Calculated properties

Compound  Symmetry  Case  Functional  Remark  Result
reaction Ir(MeCp)(chd)* → Ir(cyclo[C(CH2)CHCHCHCH])(chd)* + H* on Ir(211) precovered with 7.7 CO per nm²  -  1.82 nm² cell, chd: 1,3-cyclohexadiene  harmonic transition-state theory on r2SCAN+rVV10//rev-vdW-DF2  the same calculation in rev-vdW-DF2 missed its lab check on clean surfaces' barriers; any barrier to entering the layer is left out; may be too fast, as any rise to the separated fragments isn't counted  log10 of the reaction probability per collision from the gas (300 °C, if the layer doesn't block it) 0.0
amorphous In-Ga-O with In:Ga = 1:5  -  Ga atom (bonded to 4 O at 1.80 to 1.89 Å), pristine structure from quench run 8  r2SCAN with semicore states  such values missed their lab check; a learned potential made the glass  quadrupole coupling C_Q of ⁷¹Ga -21.5 MHz
α-Al2O3  R-3c  N_{O} defect, total magnetic moment 1 μB for q = +4 and 0 μB for q = +3  DD-r2SCAN  it has rearranged away from the named sites; the same atoms are lower as another defect; an unsure charge correction; such values missed their lab check  relaxation energy (charge +4, from the geometry of charge +3) 1.90 eV; Huang Rhys factor (charge +4, from the geometry of charge +3) 29; effective phonon energy (charge +4, along the +4/+3 configuration coordinate) 60 meV; relaxation energy (charge +3, from the geometry of charge +4) 2.01 eV; Huang Rhys factor (charge +3, from the geometry of charge +4) 30; effective phonon energy (charge +3, along the +4/+3 configuration coordinate) 61 meV
monoclinic ZrO2  -  (Nb_{Zr} + Cl_{O}) complex, charge +1, spin 1/2, on the O site with 3 Zr at a mean 2.09 Å, about C1 symmetry, nucleus: Zr with 7 O at 2.05 to 2.26 Å, 3.48 Å from the atom with the most spin  r2SCAN on HSE06 geometries  hardly checked against measurements for such a metal; the isotropic part lacks core polarization; in a test radical the isotropic part was over 25% off the all-electron value  axial ⁹¹Zr hyperfine coupling b (A∥ = a + 2b) -0.49 MHz
bare AlN(10-10) surface  -  ordered monolayer of the thiol C11H24OS (R-SH → RS* + H*, R = 11-hydroxyundecyl, H* on a surface anion)  optB88-vdW on rev-vdW-DF2 geometries  this kind of calculation missed its lab check  packing density with the lowest energy per molecule (out of 2.59, 3.24 and 4.32) 4.32 molecules/nm²
HfO2 (amorphous) contacted on both sides by Ti3AlC(001)  -  Al atom (bonded to 1 O at 1.93 Å and 7 Ti at 2.74 to 3.10 Å; 3.1 Å from the defect's centre; in the electrode's outer plane) at a Ti vacancy (in the electrode's outer plane) in a stack  r2SCAN ΔSCF  atoms' shifts narrowly missed their lab check; one small model of the interface; the stack's own moments are left out; the frozen core made Al's shifts 12% off in test molecules  core-level Al 2p binding-energy shift (relative to the same atom without the defect) -0.18 eV
amorphous In-Ga-Zn oxide (In:Ga:Zn = 1:1:2)  -  In atom (bonded to 6 O; 2.66 Å from the defect) at interstitial H (charge +1; as a hydroxyl; nearest metals Zn at 2.4 Å, Zn at 2.4 Å, Zn at 2.5 Å, In at 2.7 Å and Zn at 2.8 Å)  DFT-r2SCAN  such values missed their lab check, which had only other elements; a learned potential made the glass; includes a lasting rearrangement of the glass  quadrupole coupling C_Q of ¹¹⁵In -250 MHz; field-gradient asymmetry η 0.52
4H-SiC  -  complex of a substitutional vanadium impurity at the silicon site and a substitutional beryllium impurity at the silicon site, 4H polytype, charge 0, spin 1/2, on the hexagonal site of Si and the quasi-cubic site of Si, about C1 symmetry, nucleus: Si with 4 C at 1.86 to 1.90 Å, 1.86 Å from the atom with the most spin, the 3rd highest in isotropic coupling's size of 3 such  PBEsol on HSE06 geometries  the isotropic part lacks core polarization  isotropic ²⁹Si hyperfine coupling a 15.8 MHz; axial ²⁹Si hyperfine coupling b (A∥ = a + 2b) -0.16 MHz
gas-phase dissociative electron attachment e⁻ + MnCp(CO)(SMe2) → MnCp(SMe2)⁻ (as loosely held pieces) + CO  -  -  r2SCAN-D4//ωB97X-D3(BJ)  not checked against measurements  thermochemical threshold energy at 0 K 1.60 eV
ScAl  Pm-3m  Co_{Al} defect  DFT-r2SCAN  -  Bader charge of Co -1.32 e; magnetic moment of Co 1.75 μB; relaxation volume -4.8 Å³; shortest Co-Sc distance 2.85 Å; shortest Co-Al distance 3.36 Å
GaN(10-10), with one NH2 on each top Ga and one H on each top N  -  recoil ejection of NH2 from the surface, kick along the outward normal to the group NH2 as a whole, which has 1 N-Ga bond to the surface and whose N lies 0.73 Å below the highest atom, 0.99 nm² cell at 0 K  r2SCAN+rVV10 on r2SCAN geometries  not checked against measurements  frozen-atom removal energy (to take neutral NH2 far away with every atom frozen) 4.00 eV
the aqueous cleavage of the Ge-Ge bond of Ge(OH)-Ge at a corner of a ten-atom cage cut from germanium and capped with H, as on a (111) face (a cluster model of germanium) by F⁻  -  3 further explicit waters, etchant at 1 mol/L, direct path with no adduct  ωB97M-V/SMD//B3LYP-D4  this method missed its lab check; ωB97M-V's barriers for Ge and SiGe are far above those from measured etch rates  Gibbs energy barrier at 25 °C (largest rise from the reactants or any minimum reached first) 141.9 kJ/mol; log10 of the Eyring rate per bond in s⁻¹ (25 °C, 1 mol/L of etchant) -12.1; log10 of the second-order Eyring rate constant per bond in L mol⁻¹ s⁻¹ (25 °C, dilute limit) -12.1
Ti-substituted Si3Ge (P-4m2, 2.08% of Si atoms replaced, dopant density 7.5×10²⁰ cm⁻³)  -  ordered alloy, periodic array of neutral dopants, site beside 2 Si and 2 Ge, at the undoped r2SCAN lattice, no spin-orbit coupling  TASK on r2SCAN geometries  the same calculation in HSE06 missed its lab check  computed change in the band gap on doping (between the host-like band edges) 0.190 eV
zinc-blende GaAs  F-43m  N on As's site next to Si on Ga's site, charge 0, spin 1/2, about Cs symmetry, nucleus: Ga with 4 As at 2.44 to 2.51 Å, 4.3 Å from the atom with the most spin, mean of 2 alike  PBEsol on HSE06 geometries  this charge is never the stable one; probably depends on the cell's size  net spin on the atom (in its Voronoi cell) 0.025 electrons
gas-phase ligand-exchange reaction NbH2Cl3 + SiH4 → NbH3Cl2 + SiH3Cl  -  -  ωB97X-D3(BJ)  -  reaction entropy at 298 K and 1 bar 6.5 J/(mol K); zero-point contribution to the reaction enthalpy 1.8 kJ/mol
hexagonal La2O3  P-3m1  Al on La's site next to Zr on La's site, charge -1, atom: Al with 4 O at 1.77 to 1.83 Å, 1 Zr at 3.17 Å and 2 La at 3.23 Å, part of the defect  DFT-r2SCAN  -  Bader charge of Al (ground state) 2.45 e
gas-phase TS for protolytic formation of IrH2F4 from IrHF5 and H2 with release of HF  -  doublet path, step 1 of 2  ωB97X-D3(BJ)  -  H-F distance (bond that the reaction forms) 1.27 Å; H-F Mayer bond order (bond that the reaction forms) 0.33
the reaction ScCp2Cl* → ScCpCl* + (Cp)* on Al/Sc-terminated Al3Sc(111) precovered with 6.9 CH3 per nm²  -  2.03 nm² cell  harmonic transition-state theory on optB88-vdW//rev-vdW-DF2  the same calculation in rev-vdW-DF2 missed its lab check on clean surfaces' barriers; the barrier may be far too high, as the path may not begin at the reactant's lowest pose; DFT didn't follow the whole path; may be too fast, as any rise to the separated fragments isn't counted  log10 of the forward rate constant in s⁻¹ (200 °C) -6.5; log10 of the forward rate constant in s⁻¹ (300 °C) -3.3; log10 of the forward rate constant in s⁻¹ (400 °C) -1.0; log10 of the reaction probability per collision from the gas (300 °C, if the layer doesn't block it) -12.9
ZnInGaO4  R3m  substitutional vanadium impurity at the gallium site, ordered model, q = +2  r2SCAN + T-matrix  not checked against measurements; the defect's scattering is probably a little low; a charged defect's resonance can depend on the cell's size; the real, disordered material conducts heat much less well  lowest resonant phonon-scattering frequency (sharp or broad, from the scattering phase shifts) 5.0 THz
adlayer of EtCp on Co/Si-terminated CoSi2(110)  -  A = 1.21 nm²  rev-vdW-DF2  not checked against measurements; lies above a mixture of thinner and denser layers in rev-vdW-DF2  mean formation energy per adsorbate (4.1 per nm², against CH4(g) and H2(g)) 6.71 eV
CH3CCH on Al/Cu-terminated θ-CuAl2(101)  -  -  detailed balance with unit sticking on optB88-vdW//rev-vdW-DF2  the same calculation in rev-vdW-DF2 missed its lab check on binding energies  log10 of the desorption rate constant in s⁻¹ (200 °C) -2.8; log10 of the desorption rate constant in s⁻¹ (300 °C) 0.7; log10 of the desorption rate constant in s⁻¹ (400 °C) 3.1
near-interface oxygen vacancy in the Al2O3/In-terminated InAs(001) stack  -  3.2 Å into the amorphous Al2O3 from interface 2, the lower cation-terminated (001) face of InAs against Al2O3, at a site bonded to 3 Al, Fermi level at the VBM of InAs, against O2 molecules  HISS  one site in one model; a nearby site is lower; a lower state of another sort isn't counted; not checked against measurements  formation energy (charge 0) 6.58 eV
a-In–Ga–Zn–O with cation ratio In:Ga:Zn = 3:1:2  -  nearest metal to an H on metal at an O vacancy holding two H (charge 0)  LAK ΔSCF on r2SCAN geometries  not checked against measurements; a learned potential made the glass; some sites include a lasting rearrangement of the glass  core-level Zn 2p binding-energy shift (relative to its element's mean in the defect-free film, mean over 5 sites where that is Zn) -0.01 eV; core-level Zn 2p binding-energy shift (relative to its element's mean in the defect-free film, lowest of 5 sites where that is Zn) -0.35 eV; core-level Zn 2p binding-energy shift (relative to its element's mean in the defect-free film, highest of 5 sites where that is Zn) 0.52 eV; scatter (1σ) of the core-level Zn 2p binding-energy shift (over 5 sites where that is Zn) 0.32 eV
reaction TiF2* → TiF* + F* on Al-terminated γ-TiAl(110) precovered with 17.5 Al per nm²  -  A = 1.37 nm²  r2SCAN+rVV10//rev-vdW-DF2  this method puts whole depositions too far uphill; the slab's lower magnetic state isn't used  reaction energy (each species adsorbed separately) 0.10 eV